DFT results

Crystal; Space group; Method; Mean distance from O to its 6 nearest neighbours [Å]; Mean distance from S to its 6 nearest neighbours [Å]
monoclinic Rb₂Ra₂SO₂; C2/m; DFT-HSE06; 2.834; 3.279